DFT results

PBEsol on HSE06 geometries gives a nearest-neighbor Oᵢ–Hf_In pair in monoclinic InGaZnO₄ (P2/m, monoclinic) (Ga and Zn ordered in rows, charge +2, spin 1/2, on the In site with 6 O at a mean 2.19 Å, about Cs symmetry, nucleus: O with 1 O at 1.32 Å, 1 Ga at 2.22 Å and 1 Hf at 2.30 Å, part of the defect and with the most spin) an a_iso(¹⁷O) of -18.2 MHz, an anisotropic ¹⁷O hyperfine coupling constant b (A∥ = a + 2b) of -71.9 MHz and a ∫(ρ↑ − ρ↓) dV over the atom's Voronoi cell of 0.425 electrons. DFT-HSE06 gives the point defect Sb_Zn in wurtzite ZnO (P6₃mc, hexagonal) (charge +2, spin 1/2, about C3v symmetry, nucleus: O with 1 Sb at 1.99 Å and 3 Zn at 2.08 to 2.10 Å, 1.99 Å from the atom with the most spin, mean of 3 alike) (remark: this charge is never the stable one) an a_iso(¹⁷O) of -130 MHz, an anisotropic ¹⁷O hyperfine coupling constant b (A∥ = a + 2b) of -25.3 MHz, a ¹⁷O quadrupolar coupling constant CQ of -3.83 MHz, an EFG asymmetry (Vxx − Vyy)/Vzz of 0.14, a ∫(ρ↑ − ρ↓) dV over the atom's Voronoi cell of 0.150 electrons and a s contribution to the site's PAW-sphere spin magnetisation of 0.015 electrons. PBEsol on HSE06 geometries predicts that a nearest-neighbor P_Si–B_Si pair in alpha-quartz SiO₂ (P3₂21, trigonal) (charge +1, spin 1/2, about C1 symmetry, nucleus: O with 1 B at 1.47 Å and 1 Si at 1.67 Å, with the most spin) has an a_iso(¹⁷O) of -20.8 MHz, an anisotropic ¹⁷O hyperfine coupling constant b (A∥ = a + 2b) of -60.1 MHz, a ¹⁷O quadrupolar coupling constant CQ of 7.31 MHz and a ∫(ρ↑ − ρ↓) dV over the atom's Voronoi cell of 0.379 electrons. PBEsol on HSE06 geometries predicts that a nearest-neighbor V_Al–Si_Al pair in α-Al₂O₃ (charge +1, spin 3/2, about C3 symmetry, nucleus: O with 4 Al at 1.85 to 2.03 Å, 2.74 Å from the atom with the most spin, mean of 3 alike) (remark: the ground state is unsure) has an a_iso(¹⁷O) of -0.54 MHz, an anisotropic ¹⁷O hyperfine coupling constant b (A∥ = a + 2b) of -1.65 MHz, a ¹⁷O quadrupolar coupling constant CQ of 1.65 MHz and a ∫(ρ↑ − ρ↓) dV over the atom's Voronoi cell of 0.032 electrons. DD-PBE0 on HSE06 geometries gives the point defect Feᵢ in monoclinic HfO₂ (P2₁/c, monoclinic) (charge 0, spin 1, about C1 symmetry, nucleus: O with 3 Hf at 2.06 to 2.11 Å, 2.41 Å from the atom with the most spin) an a_iso(¹⁷O) of -11.2 MHz, an anisotropic ¹⁷O hyperfine coupling constant b (A∥ = a + 2b) of -2.21 MHz, a ¹⁷O quadrupolar coupling constant CQ of -1.00 MHz and a ∫(ρ↑ − ρ↓) dV over the atom's Voronoi cell of 0.013 electrons. DD-PBE0 on HSE06 geometries predicts that the point defect V_Ge in tetragonal GeO₂ (charge -3, spin 1/2, about C1 symmetry, nucleus: O with 3 Ge at 1.87 to 1.91 Å, 2.65 Å from the atom with the most spin) has an a_iso(¹⁷O) of -4.26 MHz, an anisotropic ¹⁷O hyperfine coupling constant b (A∥ = a + 2b) of -3.84 MHz, a ¹⁷O quadrupolar coupling constant CQ of 7.61 MHz and a ∫(ρ↑ − ρ↓) dV over the atom's Voronoi cell of 0.018 electrons. r2SCAN on HSE06 geometries gives Fe on Hf's site in HfZrO4 (Pc) (polar orthorhombic phase, Hf and Zr in alternate (001) planes, charge -1, spin 5/2, about C1 symmetry, nucleus: O with 2 Zr at 2.10 to 2.23 Å, 1 Fe at 2.17 Å and 1 Hf at 2.24 Å, 2.17 Å from the atom with the most spin) (remark: in a test radical the isotropic part was over 25% off the all-electron value) an a_iso(¹⁷O) of -10.0 MHz and an anisotropic ¹⁷O hyperfine coupling constant b (A∥ = a + 2b) of -2.92 MHz. r2SCAN on HSE06 geometries predicts that Fe on Ti's site in rutile TiO2 (P42/mnm) (charge 0, spin 2, about D2h symmetry, nucleus: O with 3 Ti at 1.95 to 1.96 Å, 4.54 Å from the atom with the most spin, mean of 2 alike) (remark: in a test radical the isotropic part was over 25% off the all-electron value) has an a_iso(¹⁷O) of -0.53 MHz and an anisotropic ¹⁷O hyperfine coupling constant b (A∥ = a + 2b) of -0.25 MHz.